DFT results

## CaTiO3 in the perovskite structure with 1 La and 1 Al substituting for Ca and Ti, respectively, per 8 f.u., one quasirandom arrangement, vanishing stress tensor, sp. gr. P1
DFT-PBEsol results
remark: not checked against measurements
frequency of the lowest optical mode at Γ in the 40-atom cell without LO-TO splitting: 45 1/cm
ω_max(Γ) (optical modes, 40-atom cell, no LO-TO splitting): 800 1/cm

## BaTiO3 in the perovskite structure with 1 Ga and 1 F substituting for Ti and O, respectively, per 8 f.u., stress-free Cm structure, most stable atomic arrangement found
DFT-PBEsol results
remark: not checked against measurements
frequency of the lowest optical mode at Γ in the 40-atom cell without LO-TO splitting: 94 1/cm
ω_max(Γ) (optical modes, 40-atom cell, no LO-TO splitting): 770 1/cm

## perovskite NdGaO3, stress-free, space group Pnma
DFT-PBEsol results
remark: not checked against measurements
frequency of the lowest optical mode at Γ in the 20-atom cell without LO-TO splitting: 93 1/cm
ω_max(Γ) (optical modes, 20-atom cell, no LO-TO splitting): 668 1/cm

## rocksalt MgO with 2 Mg replaced by Be in a supercell of 16 formula units, one quasi-random supercell, (001)-oriented film, -1% epitaxial strain, P1 symmetry
DFT-PBEsol results
remark: not checked against measurements
frequency of the lowest optical mode at Γ in the 32-atom cell without LO-TO splitting: 198 1/cm
ω_max(Γ) (optical modes, 32-atom cell, no LO-TO splitting): 831 1/cm